monoclinic CdPb4S3Te2 in #12 / HSE12 / calculated band-gap energy 1.2 eV
triclinic O7P2V in #1, neutral missing O atom (site 1 of 4), supercell of 40 atoms / LDA / total magnetic moment per cell 6 μB / largest atomic spin magnetic moment 2.074 μB